Computed values

## Rb2VCl3F (No. 71), (100) surface plane, 8.4 Å film
DFT-PBEsol results
remark: not the ground state
CBM depth below vacuum: 2.2 eV

## Sc2SiS (Cmcm)
SOGGA results
near-Fermi-level density of states (DOS, window half-width ≈ 0.4 eV): 0.512 states/eV per atom

## palladium selenide Pd2Se3 (No. 63)
evGW0@r2SCAN results
computed band gap: 0.7 eV

## BaAuSn intermetallic (No. 187), (11-20) surface plane, 4.9 Å film
SG4 results
electron work function: 3.2 eV

## β-AgAlO2, Fe dopant on an Al site (FeAl), 1 in 8
DFT (r2SCAN) results
cell spin magnetic moment: 5 μB
maximum site-projected spin moment: 3.843 μB

## Ir3Fe2Ni2 intermetallic (No. 63)
DFT-PBEsol results
mean nearest-neighbour (NN) distance of iron for a coordination number of 12: 2.565 angstrom

## V5S8 (C2/m), Bi substituting for V (site 1 of 3), 1 in 10
MACE-MPA-0 (machine-learned potential) results
energy of substitution: 2.3 eV

## RuRh2Pt intermetallic (No. 119)
PET-OMAD-S (machine-learned potential) results
atomic volume: 14 Å^3/atom